* SiO2 on Si(001) under 1.5% biaxial compression, Si atom (bonded to 4 O at 1.60 to 1.62 Å; 1.1 Å into the amorphous SiO2 from the interface) in a stack: HSE06 ΔSCF (remark: atoms' shifts narrowly missed their lab check; one small model of the interface; the frozen core made Si's shifts 12% too large in test molecules; includes this model's interface dipole) Si 2p chemical shift from the average binding energy in the bulk-like region of the elemental Si 3.56 eV